Lu2MgTiO6 (Cm) by r2SCANh -> calculated band gap 3.1 eV
tetragonal NaVN2 (P4/nmm) by r2SCAN+rVV10 -> net magnetic moment 0.0 μB per atom